Calculated properties

rhombohedral Si4BC4P (R3m, No. 160) by r2SCAN+rVV10 -> G 191 GPa, E 441 GPa
hexagonal InZr4N3 (P63/mmc, No. 194) by DFT-r2SCAN -> G 112 GPa, E 280 GPa
KCo2P2 (I4/mmm) by DFT-r2SCAN -> G 44 GPa, E 107 GPa
monoclinic Li2Ni19Si6O32 (C2/m, No. 12) by DFT-r2SCAN -> G 104 GPa, E 266 GPa
tetragonal ZnCoS2 (I-42d, No. 122) by r2SCAN+rVV10 -> G 35 GPa, E 91 GPa
rhombohedral PbSnO3 (R3c, No. 161) by r2SCAN+rVV10 -> G 68 GPa, E 177 GPa
Li6Mg2SnSe6 (R-3) by DFT-r2SCAN -> G 27 GPa, E 68 GPa
rhombohedral LiSiB3 (R-3m, No. 166) by DFT-r2SCAN -> G 55 GPa, E 142 GPa
rhombohedral BaSc2Si2O8 (R-3, No. 148) by DFT-r2SCAN -> G 46 GPa, E 112 GPa
kutnohorite CaMn(CO3)2 by r2SCAN+U -> G 39 GPa, E 103 GPa
Ba5SrFe4Ga2Si3O21 (P2) by r2SCAN+U -> G 39 GPa, E 102 GPa
monoclinic K5CuO2(O2) (Cc, No. 9) by r2SCAN+U -> G 9 GPa, E 24 GPa
hexagonal Ta4V5Cr3 (P-6m2, No. 187) by DFT-r2SCAN -> G 85 GPa, E 226 GPa
monoclinic Ca2Ti2SnO8 (C2/m, No. 12) by r2SCAN+rVV10 -> G 46 GPa, E 125 GPa
tetragonal Sc4AlP5 (I4/m, No. 87) by DFT-r2SCAN -> G 65 GPa, E 161 GPa
MgZnAsI (P-3m1) by DFT-r2SCAN -> G 13 GPa, E 33 GPa